Computed values

AM05 gives PtTa2 (I4/mmm, no. 139) (remark: without LO-TO splitting) an ω_max(Γ) of 181 cm^-1.